{"formula": "FeMnYGe₂", "sg": "I4̄m2, no. 119", "case": "(100) facet, 7.8 Å slab", "xc": "MACE-MPA-0 (machine-learned potential)", "E_surf [J m⁻²]": 1.5}
{"formula": "TiV3", "sg": "Cmcm", "case": "(110) surface, 9.9 Å film", "xc": "r²SCAN", "average DOS within approximately ±0.2 eV of the Fermi level [states/eV per atom]": 1.352}
{"formula": "InIr₃B", "sg": "R3̄m, no. 166", "case": "Mg_In, 1/7 substitution", "xc": "HSE06", "average DOS within approximately ±0.4 eV of the Fermi level [states/eV per atom]": 0.304}
{"formula": "Co₈Cr", "sg": "I4/mmm, no. 139", "case": "Al_Co (next to 11 Co and 1 Cr), 1/24 substitution", "xc": "PBEsol", "remark": "doubtful", "average DOS within approximately ±0.4 eV of the Fermi level [states/eV per atom]": 1.241, "degree of spin polarisation around EF [%]": -42.96, "net spin magnetisation per cell [Bohr magnetons]": 23.31, "maximum spin magnetic moment on a single atom [Bohr magnetons]": 1.554}